Computed values

At the GGA-PBE level, V4Co4Sn3Si in No. 215 shows a highest phonon frequency at q = 0 for the cell used in the calculation of 326.5 1/cm and an E_mix (ref. VCoSi and VCoSn, both F-43m) of 29.85 meV atom⁻¹.
According to GGA-PBEsol, GaAlO3 in R32 has a highest phonon frequency at q = 0 for the cell used in the calculation of 699.7 1/cm.